DFT results

## diamond cubic silicon (Fd-3m), N–Zn complex (NSi–ZnSi), total magnetic moment 1 μB for q = 0 and 0 μB for q = -1
DD-r2SCAN results
transition level above valence band (0/-1): 0.23 eV
transition level below conduction band (0/-1): 0.92 eV

## α-cristobalite SiO2 cut along the (101) plane and hydroxylated to 4.9 Q³ Si–OH groups per nm², etch step (*O)2Si(OH)2 + H2O(g) → (*O)Si(OH)3 + *OH (H2O breaking the Si-O back bond, with a neighbouring group of the surface as the proton's relay; once the site has reacted with 1 H2O), 1.63 nm² supercell
RPBE//r2SCAN+rVV10 results
remark: not checked against measurements
adsorption energy before reaction (negative if bound): -0.35 eV
reaction energy (from the separated reactants to the product): 0.11 eV
reaction energy (from the separated reactants to the product, at the best site found): 0.15 eV

## a-InGaZnO (In:Ga:Zn = 4:2:3), O atom (neighbours Zn at 1.96 Å (which has 3 O), Zn at 2.00 Å (4 O), In at 2.16 Å (5 O), In at 2.20 Å (4 O); 2.58 Å from the defect) at an O vacancy (charge 0; the missing O was bonded to 2 In and 1 Zn; nearest metals In at 1.8 Å, Zn at 2.0 Å, In at 2.1 Å, In at 3.5 Å and Ga at 3.5 Å)
LAK with a full core hole on r2SCAN geometries results
remark: such values missed their lab check; a learned potential made the glass
shift of the onset of the O K-edge absorption (relative to the same atom without the defect): 0.16 eV
shift of the centroid of the O K-edge absorption (relative to the same atom without the defect): -0.05 eV

## amorphous InGaZnO4 bearing 6.9 OH groups per square nanometer, O atom (in C3H10NOSn; bonded to H and Sn, and to Ga of the surface) of the adsorbed product of the step O-SnMe(NMe2)2* + H2O → O-SnMe(NMe2)(OH)* + HNMe2 (earlier: SnMe(NMe2)3 binds at O-H and loses NMe2 as HNMe2), θ = 0.86 nm⁻²
r2SCAN+rVV10 results
remark: one small patch, and a learned potential made the glass; the surface is metastable, as it has a lower form; the product may have lower forms
bond length O-H: 0.97 Å
bond length O-Sn: 2.09 Å
bond length O-Ga (to the surface): 2.25 Å
height above the adsorbate-free surface's top heavy atom: -0.1 Å

## splitting of the silicon model compound SiH2(SiH3)-SiH3 at the Si-Si bond by the OH⁻ anion in water, associative attack at 1 molar etchant, with 2 more water molecules included explicitly
r2SCAN-D4/SMD//B3LYP-D4 results
remark: this method missed its lab check
Gibbs energy of the reactant complex relative to the separated reactants (25 °C): 30.1 kJ/mol
Gibbs energy of the first transition state relative to the separated reactants (Si-O forms, 25 °C): 38.2 kJ/mol
Gibbs energy of the first intermediate relative to the separated reactants (adduct, 25 °C): 24.3 kJ/mol
Gibbs energy of the second transition state relative to the separated reactants (Si-Si breaks, 25 °C): 41.1 kJ/mol
Gibbs energy of the second intermediate relative to the separated reactants (with the bond broken and a new group on the center, 25 °C): 26.8 kJ/mol
Gibbs energy of the third transition state relative to the separated reactants (H transfer, 25 °C): 20.0 kJ/mol

## monoclinic HfO2 (P21/c), F on O's site next to Lu on Hf's site, charge +1, spin 1/2, on the O site with 3 Hf at a mean 2.08 Å, about C1 symmetry, nucleus: O with 3 Hf at 2.04 to 2.16 Å, 2.83 Å from the atom with the most spin
r2SCAN on HSE06 geometries results
remark: in a test radical the isotropic part was over 25% off the all-electron value
isotropic ¹⁷O hyperfine coupling a: -7.92 MHz
axial ¹⁷O hyperfine coupling b (A∥ = a + 2b): -8.26 MHz

## CuCl(110), ligand transfer Cl* + HI → I* + HCl, which hands I to a top Cu atom (originally bonded to 3 Cl), surface unit cell of 1.60 nm²
transition-state theory on r2SCAN+rVV10 results
remark: this method missed its lab check on barriers; a lower path may exist; the whole slab distorted, so it may not be the real surface
log10 of the rate of crossing the barrier in s⁻¹ (from the gas at 1 Torr, per free site, 150 °C): 4.2
log10 of the rate of crossing the barrier in s⁻¹ (from the gas at 1 Torr, per free site, 250 °C): 3.7
log10 of the rate of crossing the barrier in s⁻¹ (from the gas at 1 Torr, per free site, 350 °C): 3.4
log10 of the rate constant of crossing the barrier in s⁻¹ (from the adsorbed state, 150 °C): 9.3
log10 of the rate constant of crossing the barrier in s⁻¹ (from the adsorbed state, 250 °C): 9.7
log10 of the rate constant of crossing the barrier in s⁻¹ (from the adsorbed state, 350 °C): 10.1

## gas-phase pre-insertion complex of Al(CH3)2Cl and GeH2 leading to Al(GeH2Cl)(CH3)2, total electron spin 0
r2SCAN-D4//ωB97X-D3(BJ) results
remark: not checked against measurements
enthalpy at 298 K relative to the separated reactants: -126.6 kJ/mol

## a-InGaZnO (In:Ga:Zn = 5:1:3), Ga atom (with a share of the trapped electrons; neighbours O at 1.84, 1.92 and 1.98 Å; nearest metal In at 2.86 Å; 1.84 Å from the defect) at an O vacancy holding one H (charge -1; as H on metal; the missing O was bonded to 2 In, 1 Ga and 1 Zn; nearest metals Ga at 1.8 Å, In at 2.1 Å, In at 2.2 Å, Zn at 2.2 Å and In at 3.5 Å)
DFT (r2SCAN) results
remark: such values missed their lab check; a learned potential made the glass; it may ionize in a larger cell; metals trap two of the electrons, and in HSE06 such forms are almost never as stable as charge +1
quadrupole coupling C_Q of ⁷¹Ga: -20.0 MHz
field-gradient asymmetry η: 0.58

## interstitial O atom in the vicinity of the a-HfO2/a-Al2O3 interface, distance to interface 1 = 1.5 Å, in a-Al2O3, CN(O) = 2 at q = +2, CN(Al) = 2 and CN(Hf) = 1 at q = -2
DFT (r2SCAN) results
remark: one site in one model; a metastable level in HSE06; the glass itself may hold the carrier; not converged with the cell's size; the same calculation in HSE06 missed its lab check
transition level above valence band of amorphous HfO2 (-1/-2): 0.61 eV

## beta-gallium oxide (C2/m), Ca–vacancy complex (CaGa–VO), defect charge +2, electron spin 1/2, Ga site with 4 Ga–O bonds averaging 1.84 Å and O site with 3 O–Ga bonds averaging 1.91 Å, symmetry approx. C1
DD-PBE0 on HSE06 geometries results
net spin on all the Ca atoms: 0.00 electrons
net spin on all the Ga atoms: -0.02 electrons
net spin on all the O atoms: 1.02 electrons

## amorphous oxide of Ga and Zn in the atomic ratio 1:1, 12 O atoms (those within 4 Å of the defect) at an O vacancy (charge 0; the missing O was bonded to 2 Ga and 1 Zn; nearest metals Ga at 1.2 Å, Ga at 1.7 Å, Zn at 2.7 Å, Ga at 3.1 Å and Zn at 3.3 Å)
DFT (r2SCAN) results
remark: not checked against measurements; a learned potential made the glass
mean initial-state O 1s binding-energy shift (relative to the same atoms without the defect): -0.08 eV

## theta-alumina, F–Ga complex (FO–GaAl), charge 0, spin 1/2, on the Al site with 4 O at a mean 1.77 Å and the O site with 3 Al at a mean 1.83 Å, about Cs symmetry, nucleus: F with 2 Al at 1.85 Å, part of the defect, 2.21 Å from the atom with the most spin
r2SCAN on HSE06 geometries results
remark: this charge is never the stable one
net spin on the atom (in its Voronoi cell): 0.117 electrons

## bare wurtzite ZnO(10-10), reaction InMe2* → InMe* + Me* (further dissociation; following InMe3 → InMe2* + Me*; the grafted In is bonded to two O of the surface), 1.34 nm² cell
r2SCAN+rVV10 results
C-Zn distance at the transition state (a bond that the reaction forms): 1.97 Å
In-C distance at the transition state (a bond that the reaction breaks): 3.68 Å
lower bound on the transition state's imaginary frequency: 30 cm-1

## the reaction IrCp(CO)2* → IrCp(CO)* + CO* on Ir(111) precovered with 5.6 CO per nm², 1.61 nm² cell
RPBE//rev-vdW-DF2 results
remark: it binds differently on the clean surface
energy of the transition state less that on the clean surface, both relative to the gas: 2.19 eV

## Al(CH3)3 on the (10-15) face of ruthenium precovered by N,N′-dimethylacetamidinate at 2.4 per nm², 1.69 nm² cell, Me-amd: N,N'-dimethylacetamidinate
RPBE//rev-vdW-DF2 results
remark: the same calculation in rev-vdW-DF2 missed its lab check on clean surfaces; an adsorbed state may be short-lived; it may split as it lands
adsorption energy (negative if bound): 0.26 eV

## wurtzite aluminum nitride, Ga–vacancy complex (GaAl–VAl), charge -1, spin 1, about C1 symmetry, nucleus: N with 2 Al at 1.86 Å and 1 Ga at 1.92 Å, 3.53 Å from the atom with the most spin
PBEsol on HSE06 geometries results
isotropic ¹⁴N hyperfine coupling a: 11.2 MHz
axial ¹⁴N hyperfine coupling b (A∥ = a + 2b): 14.4 MHz
quadrupole coupling eQVzz/h of ¹⁴N: 3.53 MHz
net spin on the atom (in its Voronoi cell): 0.638 electrons

## the reaction MoO(OH)Cl2* → MoOCl2* + OH* on Mo/Si-terminated tetragonal MoSi2(110)
optB88-vdW//rev-vdW-DF2 results
remark: the same calculation in rev-vdW-DF2 missed its lab check
activation barrier from the adsorbed reactant: 0.69 eV

## zinc-blende ZnSe (F-43m), Ba on Zn's site, in the growth that favours it most, with chemical potentials relative to the elements of -3.07 eV for Ba and 0 eV for Zn
r2SCAN with HSE06 band edges + a polaron self-interaction correction results
remark: not converged with the cell's size; not checked against measurements
formation energy with Fermi level at valence band top (charge +1): 2.02 eV

## HfZrO4 (HZO) (Pc), W–vacancy complex (WHf–VZr), polar orthorhombic phase, Hf and Zr in alternate (001) planes, charge -3, spin 1/2, about C1 symmetry, nucleus: Zr with 7 O at 2.03 to 2.26 Å, 3.75 Å from the atom with the most spin
PBEsol on HSE06 geometries results
net spin on the atom (in its Voronoi cell): 0.015 electrons

## F diffusion along the coincidence interface of Rh(111) with TiN(001), 16:11 surface unit cells, twist angle 4.3°, in-plane strain in TiN of 2.4% and -0.8%
RPBE results
remark: the same calculation in r2SCAN missed its lab check; an idealized interface
migration barrier of the pair of substitutional F and a vacancy on Rh sites (along [-101]): 1.66 eV
migration barrier of the pair of substitutional F and a vacancy on Rh sites (along [1-21]): 1.66 eV
migration barrier of the interstitial F (along [-101]): 0.83 eV
migration barrier of the interstitial F (along [1-21]): 0.83 eV

## hydroxylated m-ZrO2(001) at a bridging OH coverage of 7.5 nm⁻², N atom (in C6H16HfN2; bonded to 2 C and Hf) of the adsorbed product of the step O-H* + O-Hf(NEtMe)3* → (O)2Hf(NEtMe)2* + HNEtMe (earlier: Hf(NEtMe)4 binds at O-H and loses NEtMe as HNEtMe), θ = 0.93 nm⁻²
r2SCAN ΔSCF on r2SCAN+rVV10 geometries results
remark: not checked against measurements; the product may have lower forms
core-level N 1s binding-energy shift (relative to N bonded to 2 C and Hf in gaseous Hf(NEtMe)4): -0.18 eV
initial-state part of the N 1s shift (relative to N bonded to 2 C and Hf in gaseous Hf(NEtMe)4): 0.59 eV
final-state (screening) part of the N 1s shift (relative to N bonded to 2 C and Hf in gaseous Hf(NEtMe)4): -0.77 eV

## MoO2(acac)2 on Al-precovered Mo(321) (5.4 Al per nm²), 1.67 nm² cell, acac: acetylacetonate
optB88-vdW//rev-vdW-DF2 results
remark: the same calculation in rev-vdW-DF2 missed its lab check on clean surfaces
adsorption energy (negative if bound): -6.15 eV

## amorphous In-Ga oxide (In:Ga = 3:1), O atom (bonded to 4 In; 3.57 Å from the defect) at interstitial H (charge -1; as a hydroxyl; nearest metals In at 2.4 Å, In at 2.6 Å, In at 2.8 Å, In at 2.8 Å and In at 3.5 Å)
LAK on r2SCAN geometries results
remark: such values missed their lab check; a learned potential made the glass; it may ionize in a larger cell; metals trap two of the electrons, and in HSE06 such forms are almost never as stable as charge +1; includes a lasting rearrangement of the glass
quadrupole coupling C_Q of ¹⁷O: -1.83 MHz

## amorphous oxide of Ga and Zn in the atomic ratio 2:1, Ga atom (bonded to 4 O; 3.60 Å from the defect) at interstitial H (charge +1; as a hydroxyl; nearest metals Ga at 2.3 Å, Zn at 2.6 Å, Zn at 2.6 Å, Ga at 3.1 Å and Zn at 3.1 Å)
DFT (r2SCAN) results
remark: not checked against measurements; a learned potential made the glass; without the cell's charged background, about 0.2 eV higher per unit of positive charge; with the core hole its sign may differ
initial-state Ga 1s binding-energy shift (relative to its element's mean in the defect-free film): -0.15 eV
initial-state Ga 1s binding-energy shift (relative to the same atom without the defect): -0.10 eV

## first intermediate in the aqueous oxidation of the Si-H bond of Si(CH3)3-H (a cluster model of hydrogen-rich SiC or SiCO) by HO2⁻, 3 further explicit waters, etchant at 1 mol/L, multistep oxidation; at this point: adduct
ωB97M-V/SMD//B3LYP-D4 results
Si-H Wiberg bond order (bond to the leaving group): 0.59
intrinsic atomic orbital charge on the central Si: 1.30 e
intrinsic atomic orbital charge on the leaving H: -0.38 e
Si-O Wiberg bond order (new bond): 0.41

## clean (10-10) surface of β-Si3N4, C atom (in C6H17HfN3; bonded to 3 H and N; 4.6 Å above the adsorbate-free surface's top heavy atom; one of 3 alike) of reacted Hf(NMe2)4 (split into C6H17HfN3 (on N and Si), H (on N) and C2H6N (on Si)), θ = 0.76 nm⁻²
HSE06 ΔSCF on r2SCAN+rVV10 geometries results
remark: its lab check passed, but had no case like this; other products may be lower
core-level C 1s binding energy (from the vacuum level of the adsorbate-free surface, calibrated to one measured line): 292.44 eV